formula & symmetry & system & functional & remark & CBM effective mass [m0] \\
\hline
Cs$_{2}$GeCl$_{5}$Br & #107 & - & r2SCAN & - & 0.62 \\
AgAu3Bi4O8 & Imm2 & - & PBEsol & - & 0.33 \\
Li$_{5}$PO$_{5}$ & #12 & - & LDA & - & 0.77 \\
CdPb$_{3}$SSe$_{3}$ & #44 & ordered, space group Imm2, 50% unlike pairs & MS2 & - & 0.29 \\
RbNa$_{5}$As$_{2}$ & #156 & - & r2SCAN & doubtful: the gap is so narrow that the bands may be inverted & 0.09 \\
K2Sn4SeS7 & P1 & - & PBEsol & - & 0.82 \\
LiNbO3-type MgTiO3 & R3c & +1.5% uniaxial strain along [1-100] & LDA & doubtful & 1.85 \\
Mg2Y2O5 & P63/mmc & on the lattice of Mg2Sc2O5 & r2SCAN & - & 0.57 \\
Ba$_{2}$La$_{2}$O$_{5}$ & #14 & (001) plane strained biaxially by -0.75% & r2SCAN & doubtful & 1.80 \\
Mg$_{3}$HgZn$_{4}$Te$_{8}$ & #156 & - & PBEsol & - & 0.08 \\
C2Cl4N3P & Cmcm & - & rVV10 & doubtful & 3.62 \\
RbK4CuAs2 & R-3m & - & LAK & - & 0.24 \\
C$_{7}$H$_{5}$Br$_{2}$NO$_{2}$ & #2 & - & r2SCAN+D3(BJ)-ATM & doubtful & 5.72 \\
CdIn$_{2}$SiO$_{6}$ & #146 & ordered, space group R3, 62% unlike pairs & PBEsol & - & 0.20 \\
SrLaAgSe$_{3}$ & #12 & - & r2SCAN & - & 0.45 \\
KAg$_{3}$HgC$_{6}$N$_{6}$ & #149 & - & PBEsol & doubtful: it relaxed to a cell whose proportions differ from the given one's by over 8% & 0.49 \\